Within HSE06+D3(BJ), C26H12Se8 (P-1) is found to have a theoretical energy band gap of 2.3 eV.
ScHTeSe (Cmc21) was studied in r2SCAN+rVV10 (remark: doubtful), where its hole eff. mass (directional harmonic avg.) equals 0.329 m_e.